[DFT-HSE06] HfZrO4 [Pc], W on Hf's site, polar orthorhombic phase, Hf and Zr in alternate (001) planes, charge -1, spin 3/2, about C1 symmetry, nucleus: W with 6 O at 2.06 to 2.21 Å, part of the defect and with the most spin (remark: transition-metal guests' couplings missed their lab check; the orbital term is left out, and may be large; the isotropic part lacks core polarization; in a test radical the isotropic part was over 25% off the all-electron value): axial part b of the tungsten-183 hyperfine interaction (A∥ = a_iso + 2b) = -2.72 MHz